one added water molecule (whole or as two hydroxyls) in amorphous InGaZnO4, charge 0, as two hydroxyls, with O bonded to Zn at 2.09 Å, In at 2.16 Å, In at 2.56 Å, and O bonded to In at 2.16 Å, In at 2.18 Å by r2SCAN (remark: a learned potential made the glass) -> harmonic wavenumber of the highest localised defect vibration (host immobilised) 3458 cm-1, ⟨q$_{Bader}$⟩ of those O atoms -1.29 e